Calculated properties

crystal	system	functional	remark	charge state with the lowest formation energy at every Fermi level in the In0.5Ga0.5As gap [e]
Ga DB (As_2O back-bonded) near Al2O3/In0.5Ga0.5As(001) with cation termination	0.3 Å into the In0.5Ga0.5As from interface 2, the lower cation-terminated (001) face of In0.5Ga0.5As against Al2O3	HISS	one site in one model; shallow levels aren't counted	1